Simulation summary

When In on Hf's site next to interstitial Li in monoclinic HfO2 (P21/c) (in its lowest form at each charge) is calculated with HSEsol (remark: not checked against measurements), the V_rel (q = 0) is 5.7 Å^3, the biaxial strain coefficient of the formation energy, (001) plane, tensile strain positive, charge state q = 0 is -67 meV/% and the dE_f/dε (uniaxial stress ∥ [100], tensile ε > 0, q = 0) is -55 meV/%.
When SiHCl₃* → SiCl₃* + H* on Co/Si-terminated CoSi(100) with 1.9 Cp/nm² preadsorbed (cell cross-section 1.56 nm^2) is calculated with harmonic transition-state theory on r²SCAN+rVV10//rev-vdW-DF2 (remark: the same calculation in rev-vdW-DF2 missed its lab check on clean surfaces' barriers; the slab's lower magnetic state isn't used; may be too fast, as any rise to the separated fragments isn't counted), the log10(k_f/s⁻¹) at 200 °C is 7.7, the log10(k_f/s⁻¹) at 300 °C is 8.6 and the log10(k_f/s⁻¹) at 400 °C is 9.2.
When the R3m phase of InGaZnO₄ with yttrium impurities occupying 6.25% of the indium lattice sites (7.7×10²⁰ per cm³) (non-SOC calculation, crystal with distinct Ga and Zn layers, ordered array of charge-neutral dopants, undoped lattice constants from r2SCAN) is calculated with DFT (r2SCAN) (remark: not checked against measurements), the electron–dopant scattering potential (rms matrix element × cell volume) for states 0.60 Å⁻¹ apart and 1.09 eV from the band edge is 38 eV Å³.
We ran HSE06 on r²SCAN+rVV10 geometries on polar orthorhombic (Pca21) Hf0.5Zr0.5O2 with Ce on 12.5% of the cation sites (clamped to the polar phase's (001) plane at 0% biaxial strain, in its own lowest orientation, one quasi-random Hf14Zr14Ce4O64 cell) (remark: not checked against measurements) and found that its energy referenced to the polar Pca21 film is 0.0 meV per formula unit.
We ran r²SCAN with half a core hole on an O atom (neighbours Ga at 1.86 Å (which has 4 O), Ga at 1.92 Å (4 O), Ga at 1.95 Å (5 O)) in amorphous indium gallium oxide with an atomic In:Ga ratio of 2:1 (pristine, quenched model 1, 1 eV broadening, energies calibrated against the measured ZnO peak) (remark: not checked against measurements; a learned potential made the glass) and found that its O K-edge absorption intensity at the top of peak 1 of 3 (as a cross section) is 1.58 Mb, its oxygen K-edge photoabsorption cross section at peak 2 of 3 is 1.13 Mb and its O K-edge absorption cross section at the 3rd of 3 peaks is 0.87 Mb.
We ran ωB97M-V//ωB97X-D3(BJ) on gaseous Co(EtCp)(OH) (name: (ethylcyclopentadienyl)(hydroxo)cobalt) and found that its Co 3d character of the excess-electron orbital in the relaxed anion is 92 %, its C 2p character of the excess-electron orbital in the relaxed anion is 6 % and its RMS radius of the excess-electron orbital in the relaxed anion is 1.0 Å.
When a C atom (in a molecule with no bond to the surface; bonded to 2 F and 2 C; one of 4 alike) of intact adsorbed octafluorocyclobutane on a-Al₂O₃ functionalized with OH at 7.2 groups/nm² (θ = 0.90 nm⁻²) is calculated with r²SCAN on r²SCAN+rVV10 geometries (remark: one small patch, and a learned potential made the glass; the surface is metastable, as it has a lower form; a bond of the surface opens), the ground-state Bader charge of C is 1.27 e, the net Bader charge of the core-ionized carbon atom, core-hole charge included is 0.39 e, the screening electrons gained by the adsorbate with the core hole (Bader count, which overstates charge transfer) is 0.04 and the full span of initial-state C 1s XPS shifts within the set of like atoms (highest − lowest) is 0.10 eV.
When an O atom (bonded to 2 In and 1 Ga; 3.84 Å from the defect) at interstitial H (charge +1; as a hydroxyl; nearest metals Ga at 2.6 Å, In at 2.7 Å, In at 2.7 Å, Ga at 3.0 Å and Zn at 3.4 Å) in amorphous form of InGaZnO₄ is calculated with DFT (r2SCAN) (remark: such values missed their lab check; a learned potential made the glass; includes a lasting rearrangement of the glass), the C_Q (e²qQ/h) of ¹⁷O is 5.14 MHz and the quadrupole asymmetry parameter η is 0.14.